First-principles data

r2SCAN gives IO₃ in R-3 a high-frequency dielectric constant ε_∞ of 7.34, a lowest optical phonon frequency ω_opt(Γ) of 43 cm⁻¹, a max. Gamma-point phonon frequency (incl. LO/TO splitting) of 719 cm⁻¹ and an average polar-mode frequency ⟨ω⟩ of 47 cm⁻¹. r2SCAN predicts that KNa₂AlF₆ in Fm-3m has a high-frequency dielectric constant ε_∞ of 1.80. r2SCAN gives Pr₄Sc₃Rh₅O₁₈ in P2₁ a high-frequency dielectric constant ε_∞ of 7.72, a lowest optical phonon frequency of 39 cm⁻¹, a max. Gamma-point phonon frequency (incl. LO/TO splitting) of 705 cm⁻¹, a maximum refractive index n over all polarization directions of 2.87 and a largest principal Born effective charge of Sc of 5.01 e. r2SCAN predicts that CsPbF₃ in R3c has a high-frequency dielectric constant ε_∞ of 2.79, a lowest optical phonon frequency ω_opt(Γ) of 59 cm⁻¹ and a max. Gamma-point phonon frequency (incl. LO/TO splitting) of 410 cm⁻¹. r2SCAN gives NaBP₂O₇ in P2/c a high-frequency dielectric constant ε_∞ of 2.14. r2SCAN predicts that NaTlSe in P4/nmm has a high-frequency dielectric constant ε_∞ of 7.41, a lowest optical phonon frequency ω_opt(Γ) of 38 cm⁻¹, a max. Gamma-point phonon frequency (incl. LO/TO splitting) of 209 cm⁻¹ and an average polar-mode frequency ⟨ω⟩ of 49 cm⁻¹. r2SCAN predicts that ZrV₂O₆F₂ in P-3m1 has a high-frequency dielectric constant ε_∞ of 3.45, a lowest optical phonon frequency ω_opt(Γ) of 32 cm⁻¹, a max. Gamma-point phonon frequency (incl. LO/TO splitting) of 1031 cm⁻¹, a largest principal Born effective charge of Zr of 8.18 e and a maximum refractive index n over all polarization directions of 1.95. r2SCAN gives CdPt₃O₆ in Cmmm a high-frequency dielectric constant ε_∞ of 11.29, a lowest optical phonon frequency ω_opt(Γ) of 104 cm⁻¹, a max. Gamma-point phonon frequency (incl. LO/TO splitting) of 695 cm⁻¹ and an average polar-mode frequency ⟨ω⟩ of 146 cm⁻¹.